First-principles data

## TaMo6 [I4/mmm]
EAM (force field) results
lowest Γ-point phonon frequency excluding acoustic modes (imaginary reported as negative): 83.41 cm-1